CHGNet 0.3.0 (machine-learned potential) gives Sr₂Mn₂O₅ (strontium manganese oxide) (P4/mmm) (Cmmm starting structure) (remark: not the ground state) an energy relative to the Pbam structure of 50.26 meV/atom.